Q: What does HSE12s give for a neutral As interstitial in SrCu4As2 (P42/mnm) (28-atom cell)?
A: The electronic DOS in a window of about ±0.4 eV centered on the Fermi energy is 0.187 states/eV per atom.

Q: What does rVV10 give for an indium-on-zinc substitution (8-fold site) in BaMg₆Zn₄ (P-6m2, No. 187) (1 in 12)?
A: The electronic DOS in a window of about ±0.4 eV centered on the Fermi energy is 0.404 states/eV per atom.

Q: What does HSE06 give for InSnSb (P3m1, No. 156)?
A: The calculated VBM–CBM gap is 0.00 eV.

Task: estimate the r2SCAN result for the (11-20) surface of Hf4AlC2Te (P-6m2) (8.4 Å film).
Answer: electronic DOS in a window of about ±0.2 eV centered on the Fermi energy 0.530 states/eV per atom

Task: estimate the SCAN+rVV10 result for the (001) surface of Sc₂N (I4₁/amd, No. 141) (4.7 Å film).
Answer: work function Φ 2.83 eV

Task: estimate the r2SCAN-L result for Ga substituting for Si (next to 6 Co, 1 Mo and 6 Si) in MoCo3Si4 (R3) (1 in 16) (remark: doubtful: it includes the strain energy of another functional's geometry).
Answer: substitution energy E_sub 0.41 eV

Task: estimate the r2SCAN50 result for SnSiGe₂ (Pmc2₁, No. 26).
Answer: calculated widest DOS gap near the Fermi level EF 2.253 eV and calculated occupied-unoccupied gap 2.253 eV

Task: estimate the LDA result for a freestanding sheet of HfPt₃S₈ (C2/m, No. 12) (1 layer).
Answer: conduction band minimum below the vacuum level 5.40 eV

Task: estimate the r2SCAN result for the (0001) surface of Ni₃In (P6₃/mmc, No. 194) (6.2 Å film).
Answer: work function Φ 4.66 eV

Task: estimate the r2SCAN result for the (11-20) surface of MgHg₂ZnTe₄ (R3m, No. 160) (4.5 Å film).
Answer: calculated minimum direct energy gap 2.146 eV

Q: What does LDA give for SrCaNH (Imma, No. 74)?
A: The volume is 16.8 Å³ per atom.

Q: What does rVV10 give for Y₂CI₂ (R-3m, No. 166)?
A: The lowest optical phonon frequency at Γ (imaginary shown as negative) is 56.66 cm⁻¹.